Calculated properties

- Sc$_3$GeS$_2$ in Immm: r2SCAN+SOC (remark: doubtful: it includes the strain energy of another functional's geometry) formation energy -1.8 eV/atom
- lithium neptunium oxide Li$_4$NpO$_5$ in I4/m, neutral hydrogen interstitial ($\mathrm{H_{i}}$), vs. pure elements, 30 atoms/cell: MACE-MPA-0 (machine-learned potential) formation energy 0.2 eV
- titanium indium nitride Ti$_6$In$_2$N in P-3m1, (10-10) surface, 20.4 Å thick film: DFT-HSE06 density of states within about 0.2 eV of the Fermi level 0.783 states/eV per atom
- magnesium rhodium cobalt carbide MgRhCo$_2$C in Pmmm: PBEsol+DMFT largest lasting moment of a d shell in the paramagnet 0.525 μB, largest instantaneous moment of a d shell 1.479 μB
- intermetallic TiNbAl$_2$ in I-4m2, tin incorporated on the aluminum sublattice ($\mathrm{Sn_{Al}}$) (site 1 of 2), site fraction 1/18: DFT-HSE06 density of states within about 0.4 eV of the Fermi level 0.495 states/eV per atom
- intermetallic TaNb$_2$Fe$_8$Al in P3m1, copper incorporated on the iron sublattice ($\mathrm{Cu_{Fe}}$) (site 2 of 4), site fraction 1/24: DFT-PBEsol density of states within about 0.4 eV of the Fermi level 1.099 states/eV per atom, spin polarisation near the Fermi level -1.58 %, net spin moment of the cell 23.75 μB, largest spin moment on one atom 1.347 μB
- LaIr$_{2}$Zn$_{2}$B in #123, neutral Zn on the B site, 24-atom supercell, referenced to the pure elements: vdW-DF-cx (remark: doubtful: it includes the strain energy of another functional's geometry) formation energy 2.3 eV
- intermetallic Fe$_2$CoNi$_3$(100) surface in Cmmm, 5.2 Å thick film: r2SCAN+rVV10 largest spin moment on one atom 3.274 μB
- SnZnGe$_2$O$_6$ in C2/c: DFT-r2SCAN volume 15 Å³/atom
- intermetallic FePtPdCu in I-4m2: r2SCAN+rVV10 density of states within about 0.4 eV of the Fermi level 0.402 states/eV per atom, spin polarisation near the Fermi level -39.19 %, largest spin moment on one atom 3.469 μB
- BaRh$_2$GeP in I4mm: r2SCAN+D3(BJ)-ATM+SOC formation energy -1.0 eV/atom
- In$_6$AlP$_6$As in R3m, neutral lithium interstitial ($\mathrm{Li_{i}}$), supercell of 42 atoms: DFT (LDA) theoretical widest gap near the Fermi level 0.254 eV, theoretical gap between filled and empty levels 0.000 eV
- intermetallic Mg$_5$Rh$_6$Bi(010) surface in Cmmm, 19.8 Å thick film: N12 work function 4.0 eV
- intermetallic Ir$_5$Rh$_4$Co in P4/mmm, silver incorporated on the iridium sublattice ($\mathrm{Ag_{Ir}}$) (site 2 of 3), 10% Ag doping: DFT-PBEsol density of states within about 0.4 eV of the Fermi level 1.192 states/eV per atom, spin polarisation near the Fermi level -3.71 %, net spin moment of the cell 3.674 μB, largest spin moment on one atom 1.496 μB
- intermetallic MgTaRh$_2$ in I4/mmm, neutral vacant rhodium site ($\mathrm{Va_{Rh}}$), supercell of 32 atoms: BEEF-vdW density of states within about 0.4 eV of the Fermi level 0.463 states/eV per atom
- KCaClBr$_2$ in Cmcm: DFT-r2SCAN volume 31 Å³/atom